First-principles data

compound, space group, system, functional, remark, result
rock salt AlN with As on 8.33% of the anion sites, -, "no applied stress or strain, modeled with an Al48N44As4 cell", DFT (LDA), the same calculation in r2SCAN+rVV10 missed its lab check, "energy difference from the wurtzite phase, E − E_wurtzite 363.7 meV per formula unit"
cubic Y2O3, No. 206, "substitutional F on the O site neighboring substitutional Ge on the Y site, charge -1, spin 1/2, on the Y site with 6 O at a mean 2.28 Å, about C1 symmetry, nucleus: Y with 1 F at 2.22 Å and 5 O at 2.23 to 2.34 Å, 3.48 Å from the atom with the most spin", r²SCAN on HSE06 geometries, the isotropic part lacks core polarization, A_iso(⁸⁹Y) -9.69 MHz; A_dip(⁸⁹Y) (A∥ = A_iso + 2A_dip) -1.92 MHz
NiSi, No. 62, "randomly distributed substitutional Pd on Ni sites, 24% of Ni sites, equivalent to 12.0 per 100 total lattice sites", DFT (PBEsol), -, "root mean square deviation (RMSD) of atomic positions from the lattice sites 0.08 Å; greatest principal strain in any simulation cell with respect to the perfect crystal of equal volume, uncertain by ≤2 points 1.7 %"
non-crystalline In–Ga–Zn oxide with [In]:[Ga]:[Zn] = 1:4:1, -, "O atom (bonded to 3 Ga; 2.96 Å from the defect) at an O vacancy (charge 0; the missing O was bonded to 2 Ga and 1 Zn; nearest metals Zn at 1.3 Å, Ga at 1.5 Å, Ga at 2.9 Å, Ga at 3.2 Å and Ga at 3.3 Å)", DFT (r2SCAN), such values missed their lab check; a learned potential made the glass, ¹⁷O quadrupole coupling constant (C_Q) 6.00 MHz; EFG asymmetry parameter η 0.35
a shorted capacitor of polar (Pca21) ZrO2 (111) between Ru(0001) electrodes, -, "6 cation planes thick, hcp Ru strained to fit the film, abrupt single-domain model, polarization counted from cubic fluorite, with 1/2 O removed and 1/2 N added for each outermost cation at its top interface", PBEsol on r²SCAN+rVV10 geometries, "not checked against measurements; such voltages were far off in lab checks, mostly with the wrong sign", "built-in voltage V_bi (top minus bottom electron barrier, D = 0) -0.18 V"
Si2N2O, Cmc21, "B on Si's site next to a vacancy of N, in its lowest form at each charge", DFT (r2SCAN), not checked against measurements, "relaxation volume in charge state 0 -10.9 Å^3; slope of the defect formation energy versus biaxial strain in the (001) plane (tensile positive) for charge state 0 107 meV/%; strain derivative of the defect formation energy under uniaxial tension along [100], charge state 0 46 meV/%"
HfZrO4, No. 7, "substitutional Au on the Hf site, total spin moment of 1 μB in the 0 charge state and 0 μB in the -1 charge state", HISS, this method missed its lab check, acceptor ionization energy (0/1-) 1.93 eV; (0/1-) acceptor level below the conduction band 4.56 eV
"loss of one F atom from adsorbed SiFN(CH3)2 to the Si/Ti-terminated Ti5Si3(0001) surface, leaving SiN(CH3)2* and F*", -, -, harmonic transition-state theory on optB88-vdW//rev-vdW-DF2, "the same calculation in rev-vdW-DF2 missed its lab check on barriers; the program warned about an electronic state; the barrier may be too low, as DFT didn't follow the whole path", "base-10 logarithm of the forward reaction rate constant in s⁻¹ at 200 °C 9.8; base-10 logarithm of the forward reaction rate constant in s⁻¹ at 300 °C 10.3; base-10 logarithm of the forward reaction rate constant in s⁻¹ at 400 °C 10.7; log10(k_rev/s⁻¹) at 300 °C, per site at unit coverages 4.1"
bare Mo(110) slab, -, "surface Mo atom (bonded to 10 Mo, and to O of the adsorbate; 0.1 Å above the adsorbate-free surface's top heavy atom; one of 2 alike) beside intact adsorbed SiPh(OMe)3, surface coverage 0.65 nm⁻²", r²SCAN on r²SCAN+rVV10 geometries, -, "ground-state partial charge on Mo from Bader analysis 0.17 e; Bader charge on Mo in the core-hole state, including the charge of the hole -0.26 e"
H/Si0.5Ge0.5(100)-(2×1) at a coverage of one H on each dimer atom, -, "etch step (*Ge)(*Si)(*SiH)GeH + HCl(g) → (*Ge)(*SiH)GeHCl + *SiH (HCl breaking the Ge-Si back bond), Ge bound before reaction to one H (1.54 Å), two Si (2.40 and 2.46 Å) and another Ge (2.44 Å), of which the 2.40 Å bond breaks, 1.22 nm² in-plane cell", r²SCAN+rVV10, one random arrangement of the alloy, new Ge-Cl bond length in the product 2.19 Å; new Si-H bond length in the product 1.48 Å
clean Cu2O(111) surface, -, "surface O atom (bonded to Cu, and to C and Al of the adsorbate; 0.7 Å above the adsorbate-free surface's top heavy atom) beside reacted AlMe3 (split into CH3Al (on O), CH3 (on O) and CH3CuO (with CuO from the slab, with no bond to the surface)), surface coverage 0.81 nm⁻²", r²SCAN on r²SCAN+rVV10 geometries, "another termination may be more stable; the surface is metastable, as it has a lower form; includes a rearrangement of the slab; other products may be lower", "ground-state partial charge on O from Bader analysis -1.32 e; Bader charge on O in the core-hole state, including the charge of the hole -0.79 e"
"initially bare W(110), then modified (added H: 4.7 per nm²)", -, "recoil ejection of W from the surface, kick along the outward normal to the W atom, which has 10 W-W and 2 W-H bonds to the surface and lies 1.11 Å below the highest atom, 0.85 nm² cell at 0 K, one trajectory after a recoil of 11.54 eV", r²SCAN molecular dynamics, -, change in potential energy ΔU at t = 161.42 fs 9.86 eV; change in potential energy ΔU at t = 210.32 fs 10.10 eV; change in potential energy ΔU at t = 271.33 fs 10.26 eV